Computed values

## zinc-blende SnC (F-43m), (110) surface, 8.9 Å film, hydrogen-capped
GGA-PBEsol results
electron affinity (EA): 2.77 eV

## HfO2(100) (P4_2/nmc, #137), 16.2 Å thick
HSE06@PBE results
electron affinity (EA): 1.39 eV
observed: HfO2 (phase not stated): electron affinity = 2.7 eV